{"formula": "NbSTe", "case": "sheet, on the lattice of PtSTe", "xc": "GGA-PBE", "remark": "doubtful", "vacuum work function [eV]": 5.08}
{"formula": "MgCdNF", "sg": "P3m1, no. 156", "case": "under biaxial strain of +3% in the (0001) plane", "xc": "PET-OMat-S (machine-learned potential)", "remark": "without LO-TO splitting", "ω_max(Γ) [cm^-1]": 529}
{"formula": "PbFCl-type SrFCl", "case": "(001) in-plane biaxial strain of +2.4%, no out-of-plane cell relaxation", "xc": "GGA-PBE", "strain energy per atom [meV per atom]": 7.276, "⟨σ∥⟩ (tension positive) [GPa]": 2.223}
{"formula": "Li2RhScO4", "sg": "P-3m1, no. 164", "xc": "HSE06", "calculated minimum direct band gap [eV]": 3.261}